Computed values

Within r²SCAN, rhombohedral YLiTe₂ (R3m) (remark: without LO-TO splitting) is found to have a highest zone-center phonon frequency of 274 cm⁻¹.